Compound & Symmetry & Case & Functional & Result \\
\hline
AlCCr$_{2}$ & #160 & Ti dopant on a Cr site (site 2 of 2), 1/14 substitution & OFR2 & electronic DOS in a window of about ±0.4 eV centered on the Fermi energy 0.817 states/eV per atom \\
Ag$_{2}$ClF$_{2}$ & #70 & - & HSE06 & electronic DOS in a window of about ±0.4 eV centered on the Fermi energy 0.392 states/eV per atom \\
CoPdSb2 & P-3m1 & - & optB86b-vdW & electronic DOS in a window of about ±0.4 eV centered on the Fermi energy 0.630 states/eV per atom \\
AgCaTe$_{3}$Y & #63 & - & HSE06 & calculated E$_{gap}$ 1.4 eV \\
La$_{6}$O$_{2}$Sn$_{3}$(101) slab & #139 & slab thickness = 14.3 Å & r2SCAN+D3(BJ) & surface energy per unit area 1.0 J/m2 \\
Sn$_{2}$Te$_{5}$ & #12 & - & BEEF-vdW & calculated E$_{gap}$ 0.5 eV \\
V2MoCr & Fm-3m & Hf substituting for Mo, 1 in 8 & r2SCAN & electronic DOS in a window of about ±0.4 eV centered on the Fermi energy 1.051 states/eV per atom \\
B2 RuTi & - & Nb dopant on a Ti site, 1/16 substitution & PBEsol & electronic DOS in a window of about ±0.4 eV centered on the Fermi energy 0.350 states/eV per atom \\